Calculations on YSc4Se5 [Immm] with r²SCAN yield a DOS at the Fermi level of 0.59 per eV per atom.
With r²SCAN, we obtain for ScPdAgIn [F-43m] an elastic stiffness C11 of 132 GPa, an elastic stiffness C12 of 104 GPa and an elastic stiffness C44 of 61.3 GPa.
Calculations on Ba4In2Se2S5 [P4/mbm] with r2SCAN+rVV10 yield a K_0 of 39 GPa.
With r²SCAN, we obtain for SrCoSn2 [Cmcm] a Drude plasma frequency of 2.28 eV, a root mean square (RMS) electron velocity on the Fermi surface of 3.66 ×10⁵ m/s, a resistivity–mean free path product (ρλ) of 37.2 ×10⁻¹⁶ Ω m², a smallest intraband plasma frequency of 1.37 eV, a plasma frequency along the direction where it is highest of 2.69 eV and a ρ × λ (best axis) of 27.3 ×10⁻¹⁶ Ω m².
With r²SCAN, we obtain for Ti3O [P-31c] a DOS at the Fermi level of 0.53 per eV per atom.
With r²SCAN, we obtain for Ca2Pt7CuP3 [I-4m2] an ε_2 at 3 eV excluding the intraband (Drude) term of 11 and an ε_2 at 5 eV excluding the intraband (Drude) term of 6.5.
Calculations on Hf6MnP2 [P-62m] with r²SCAN yield a mean Bader basin volume V_Bader of Hf of 16.4 Å³, a mean Bader basin volume V_Bader of Mn of 19.7 Å³ and a mean Bader basin volume V_Bader of P of 22.7 Å³.
Calculations on Y2ScZr [Amm2] with r²SCAN yield a largest sphere-integrated spin magnetic moment of 0.37 μ_B.
Calculations on TiIr2 [Cmmm] with r²SCAN yield a D(E_F) with spin-orbit interaction of 0.58 per eV per atom and a SOC-corrected cohesive energy of 6.66 eV/atom.
Calculations on C10H2F4O2S [P-1] with r2SCAN+rVV10 yield a mean Bader basin volume V_Bader of C of 8.7 Å³, a mean Bader basin volume V_Bader of H of 5.5 Å³, a mean Bader basin volume V_Bader of O of 13.7 Å³, a mean Bader basin volume V_Bader of S of 25.5 Å³ and a mean Bader basin volume V_Bader of F of 15.2 Å³.
Calculations on K2Cu2Te5 [Cmcm] with r2SCAN+rVV10 yield an ε_2 at 0.5 eV excluding the intraband (Drude) term of 7.0, an ε_2 at 0.75 eV excluding the intraband (Drude) term of 8.3, an ε_2 at 1 eV excluding the intraband (Drude) term of 7.3, an ε_2 at 1.25 eV excluding the intraband (Drude) term of 8.9, an ε_2 at 1.5 eV excluding the intraband (Drude) term of 7.6 and an ε_2 at 2 eV excluding the intraband (Drude) term of 9.0.
Calculations on Fr2NaPuCl6 [Fm-3m] with r2SCAN+U yield a mean Bader basin volume V_Bader of Fr of 44.4 Å³, a mean Bader basin volume V_Bader of Na of 9.0 Å³, a mean Bader basin volume V_Bader of Pu of 20.0 Å³ and a mean Bader basin volume V_Bader of Cl of 35.1 Å³.
Calculations on CsNaZrSe3 [Cmcm] with r2SCAN+rVV10 yield an electron effective mass along the c axis of 0.32 m_e, an electron effective mass along the a axis of 0.62 m_e and a b-axis electron effective mass of 9.7 m_e.
With r²SCAN, we obtain for FeNiPt2 [Pmmm] a total magnetic moment per atom of 1.23 μB per atom.
Calculations on FeCo2Al3 [P4/mmm] with r²SCAN (remark: With all its spins parallel, the crystal lies 19 meV per spin above this order in r2SCAN, which is far more than in the model. So its spins don't follow the model, and none of these values can be relied on) yield a site-averaged Fe spin moment (incl. induced contributions) of 2.08 μ_B and a site-averaged Co spin moment (incl. induced contributions) of 0.45 μ_B.
With r²SCAN, we obtain for ZrTaW4 [F-43m] a color coordinate L* of 81, an a* of -1, a CIELAB b* of -1 and a CIE 1976 a,b chroma of 1.